[B3LYP-D4/C-PCM] first intermediate species in the mechanism by which HF2⁻ splits the Sc–N linkage of Sc(OH)2(H2O)–NHSc(OH)2(H2O) (a molecular cluster model of ScN) in water, 3 further explicit waters, etchant at 1 mol/L, a path on which the metal first binds the new group; at this point: with the bond whole and a new group other than water on the metal: Sc(central)–N(leaving) bond length = 2.284 angstrom, new Sc–F bond length = 1.979 angstrom, new bond–leaving group bond angle = 176 °
[ωB97X-D3(BJ)] gaseous Sc(NH2), name: amidoscandium: r(Sc-N) = 1.935 angstrom